Simulation summary

formula  case  method  remark  result
pristine Ru(0001)  surface Ru atom (bonded to 9 Ru, and to Zn of the adsorbate; level with the adsorbate-free surface's top heavy atom; one of 3 alike) beside the adsorbed product of the step ZnEt2 → ZnEt* + Et*, coverage 0.99 per nm²  r²SCAN ΔSCF on r²SCAN+rVV10 geometries  its lab check passed, but had no case like this; the product may have lower forms  core-level Ru 3d5/2 binding energy (from the Fermi level, calibrated to one measured line) 279.62 eV; core-level Ru 3d5/2 binding-energy shift (relative to the substrate's own line) -0.38 eV; initial-state part of the Ru 3d5/2 shift (relative to the substrate's own line) -0.32 eV; final-state (screening) part of the Ru 3d5/2 shift (relative to the substrate's own line) -0.06 eV
bare, unpassivated (110) RuAl  surface Ru atom (bonded to 6 Al and 4 Ru, and to C and W of the adsorbate; 0.1 Å above the adsorbate-free surface's top heavy atom; one of 2 alike) beside reacted W(CO)6 (split into C4O4W (on Al and Ru) and 2 × CO (on Ru)), coverage 1.00 per nm²  RPBE ΔSCF on r²SCAN+rVV10 geometries  its lab check passed, but had no case like this; its calibration, in a metal, may not carry over; other products may be lower  core-level Ru 3d5/2 binding energy (from the Fermi level, calibrated to one measured line) 279.17 eV